Calculated properties

At the r²SCAN with a full core hole level, an O atom (neighbours Zn at 2.02 Å (which has 3 O), Zn at 2.03 Å (4 O), In at 2.16 Å (6 O), In at 2.17 Å (6 O); 2.52 Å from the defect) at an O vacancy (charge 0; the missing O was bonded to 1 Ga and 2 Zn; nearest metals Ga at 1.5 Å, Zn at 1.5 Å, Zn at 2.2 Å, Ga at 3.2 Å and Ga at 3.6 Å) in a-InGaZnO₄ (remark: such values missed their lab check; a learned potential made the glass) shows a shift of the onset of the O K-edge absorption (relative to the same atom without the defect) of 0.08 eV and a shift of the centroid of the O K-edge absorption (relative to the same atom without the defect) of -0.22 eV.